Simulation summary

Formula	Case	Theory	Remark	Log10 of the uptake rate on Cu(111) over that on SiOCH (150 °C)	Log10 of the uptake rate on Cu(111) over that on SiOCH (250 °C)	Log10 of the uptake rate on Cu(111) over that on SiOCH (350 °C)
bare Cu(111) versus methylated amorphous SiO2 (a model of SiOCH), with 2.8 Si-CH3 and 1.4 OH per nm²	initial uptake of RuO4 after the inhibitor bis(dimethylamino)dimethylsilane (100 Pa; a layer with a one-molecule gap in each cell wherever it stays, which leaves SiOCH with none), precursor at 10 Pa	transition-state theory on optB88-vdW//r2SCAN+rVV10 (no better than guessing on published processes)	r2SCAN+rVV10 missed its lab check on sticking probabilities; first steps on ideal surfaces, not a film's selectivity; one patch of a glass that a learned potential made; the slab may have a lower form; this approach missed its lab check on selectivity; uptake on Cu(111) may be too high; uptake on SiOCH may be too low	12.0	10.5	9.5